Simulation summary

| Formula | Case | Theory | Remark | Result |
|---|---|---|---|---|
| hydroxylated monoclinic ZrO2(-111), with 2.3 terminal OH, 2.3 bridging OH and 2.3 H2O per nm² | reaction O-H* + Ti(NMe2)4 → O-Ti(NMe2)3* + HNMe2 (first ligand exchange), 1.33 nm² cell | rev-vdW-DF2//r2SCAN+rVV10 | r2SCAN+rVV10 missed its lab check on barriers; a barrierless path may exist; a lower path may exist | barrier height referenced to the adsorbed state 0.15 eV; ETS relative to separated reactants -0.67 eV; reverse barrier height with respect to the products in their adsorbed state 0.40 eV; max(Ej − Ei) over all states i and later states j of the reaction path, including the desorbed state 0.15 eV |
| Si monomer on Rh(100) | - | r2SCAN+rVV10 | the program warned about an electronic state | energy change for site exchange with a surface atom 0.612 eV |